Computed values

Within rVV10, a sheet of Nb3Se2 (I4/mmm) (2 layers) is found to have an E$_{vac}$ − E$_F$ of 4.13 eV. the (11$\bar{2}$0) rhombohedral Hf$_2$GaC surface (R$\bar{3}$m) (8.1-Å-thick slab) was studied in rev-vdW-DF2, where its E$_{vac}$ − E$_F$ equals 3.49 eV.